Computed values

1. Br-Si(100) surface (2×1, 1 Br on each dimer atom), etch step (*Si)2(*SiBr)SiBr + H2O(g) → (*Si)2SiBr(OH) + *SiHBr (H2O breaking the Si-Si dimer bond), in-plane cell area of 1.18 nm²: transition-state theory on HSE06-D3(BJ)//r2SCAN+rVV10 (remark: r2SCAN+rVV10 missed its lab check on barriers) log₁₀[r(1 Torr, 25 °C)/s⁻¹] for reaction from the gas phase (r per free site) -24.2, log₁₀[r(1 Torr, 250 °C)/s⁻¹] for reaction from the gas phase (r per free site) -12.9, log₁₀[r(1 Torr, 600 °C)/s⁻¹] for reaction from the gas phase (r per free site) -6.8, log10 k (k in s⁻¹, reaction from the adsorbed state, 25 °C) -18.9, log10 k (k in s⁻¹, reaction from the adsorbed state, 250 °C) -6.9